Calculated properties

compound, space group, theory, minimum vanadium–carbon bond distance d_min [Å], minimum vanadium–aluminum bond distance d_min [Å], minimum vanadium–gold bond distance d_min [Å]
V₄AuAlC₂, P6̄m2, DFT (r2SCAN), 2.00, 2.74, 2.80